Calculated properties

- gaseous Fe(C6H6), name: (benzene)iron: ωB97M-V//ωB97X-D3(BJ) (remark: a ground state's spin is unsure; spin-contaminated) Fe 4s share of the extra electron's orbital in the relaxed anion 66 %, share of the extra electron's orbital in the relaxed anion that lies outside the free atoms' occupied shells 31 %, root-mean-square radius of the extra electron's orbital in the relaxed anion 2.8 Å